Simulation summary

PBEsol gives the (10-10) surface of La2IrAg [R-3m] (12.1 Å film) a density of states within about 0.2 eV of the Fermi energy of 0.764 states/eV per atom. HSE06 predicts that the (10-10) surface of hexagonal SrLa2Cu6 [#191] (film thickness 19.1 Å) has a density of states within about 0.2 eV of the Fermi energy of 0.604 states/eV per atom. r2SCAN predicts that the (11-20) surface of rhombohedral Cr2RhN [#160] (film thickness 5.4 Å) (remark: doubtful) has a density of states within about 0.2 eV of the Fermi energy of 0.820 states/eV per atom. r2SCAN predicts that MnIr4 [I4/m] (remark: not the ground state) has a density of states within about 0.2 eV of the Fermi energy of 0.759 states/eV per atom, a spin polarisation in the vicinity of the Fermi level of 29.31 % and a maximum spin magnetic moment on a single atom of 3.637 μB.